Formula, Symmetry, Case, Method, Remark, Result
SbSeBr, P3m1, -, r2SCAN+D3(BJ), doubtful, phonon thermal conductivity along the c-axis at 300 K 0.677 W m⁻¹ K⁻¹
cubic thallium vanadium fluoride (Tl₂VF₆), Fm3̄m, "+1.6% uniaxial strain along [111], other dimensions held", SCAN+rVV10, "doubtful: the average over energy may be far from the value at the Fermi level itself, and can even change the other way", N(E) within ~0.2 eV of EF 0.875 states/eV per atom